* CrZrHfN₃ [I4mm]: GGA-PBEsol density of electronic states g(E) within roughly 0.2 eV on either side of the Fermi level 0.352 states/eV per atom, spin polarisation of the electronic states near the Fermi level 5.77 %, max. atomic spin moment m_s 2.534 μB
* IrNiCuAl [P4mm]: GGA-PBEsol density of electronic states g(E) within roughly 0.2 eV on either side of the Fermi level 0.666 states/eV per atom, mean magnitude of the group velocity on the Fermi surface 3.180 10⁵ m/s
* Sc3SbSe6, sheet: GGA-PBE (remark: doubtful) electron affinity 5.2 eV
* ordered Si₀.₅Ge₀.₅ [P6₃/mmc], +2.4% uniaxial deformation along [112̄0], cell otherwise fixed: GFN1-xTB (tight binding) lowest zone-centre optic mode frequency (negative when imaginary) 51.09 1/cm